Computed values

Ag2SiS3 in Cmc2_1, No. 36 | MACE-MPA-0 (machine-learned potential) | isotropic shear modulus μ (Hill approximation) 13.25 GPa | Hill-averaged Young's modulus 36.54 GPa | ω_max(Γ) of the simulation cell 540.6 cm^-1 | ν (Hill average) 0.378 | polycrystalline longitudinal sound velocity 3.986 km/s | isotropic aggregate VS 1.763 km/s
Sr2SiGeO6 in P2_1, No. 4 | r²SCAN | a-axis length 4.420 Å | cell length b 12.18 Å | lattice parameter c 5.439 Å | density 4.218 g/cm3 | average nearest-neighbor distance ⟨dNN⟩ 1.823 Å | lattice parameter β (conventional cell) 90.31 °
Ca3Sc2Os in P4/mmm | SevenNet-0 (machine-learned potential) (remark: without LO-TO splitting) | highest phonon wavenumber at q = 0 (without LO–TO splitting) 230 cm^-1
KLi2Bi in R-3m, No. 166 | TASK | calculated minimum vertical band gap 1.864 eV
RbKS in P4_2/mmc, No. 131 | WC (remark: doubtful: it includes the strain energy of another functional's geometry) | formation enthalpy -1.06 eV atom⁻¹
GeSbSe3 in R3m | rVV10 | mean atomic volume 26.0 Å³/atom
Al4GeSnO10 in Amm2, No. 38 | SevenNet-0+D3(BJ) (machine-learned potential) | mean atomic volume 10.6 Å³/atom
cobalt diantimonide in I4/mcm, No. 140 | HSE | mean density of states in a window of roughly ±0.2 eV centred on EF 0.678 states/eV per atom